Calculated properties

At the LDA level, a (0001)-oriented GaAlO3 surface [#148] (8.9 Å thick film) (remark: doubtful: it includes the strain energy of another functional's geometry) shows a surface energy γ of 1.48 J/m².
According to MEAM (force field), a (010)-oriented Fe3Co surface [#65] (4.0 Å thick film) has a surface energy γ of 2.29 J/m².